DFT results

AgCuAs2S2 [Pmn21], -0.5% uniaxial strain along [100]; DFT-PBEsol; mean atomic volume 20.7 Å3/atom